{"formula": "AlB2-type yttrium diboride", "xc": "HSE12", "mean density of states in a window of roughly ±0.2 eV centred on EF [states/eV per atom]": 0.212, "average Fermi velocity [10⁵ m/s]": 7.941}
{"formula": "tetragonal MgMnCu2S4(100) surface", "sg": "I-42m", "case": "8.0 Å film", "xc": "DFT-r2SCAN", "mean nearest-neighbour distance [Å]": 2.212, "slab thickness d between the centres of the outermost atoms [Å]": 8.085, "min. internuclear distance [Å]": 2.131}
{"formula": "orthorhombic Ti6CrMnIr4", "sg": "Amm2", "xc": "DFT-r2SCAN", "average distance d_avg from Ir to the 8 nearest atoms [Å]": 2.655}
{"formula": "LaAgOSe", "sg": "P4/nmm", "case": "Ca substituting for Ag, 1 in 8", "xc": "r2SCAN+SOC", "substitution energy [eV]": -1.24}